Computed values

crystal & theory & remark & shortest bond from adsorbate W to surface W [Å] & shortest bond from adsorbate C to surface W [Å] & shortest bond from adsorbate H to surface W [Å] & shortest bond from adsorbate F to surface W [Å] & shortest bond from adsorbate O to surface W [Å] & W-C bond length within the adsorbate [Å] \\
\hline
WO(CH$_3$)F$_3$* on W(110) & rev-vdW-DF2 & some starts fell apart, so it may be short-lived & 2.60 & 2.52 & 2.05 & 2.15 & 2.07 & 2.17 \\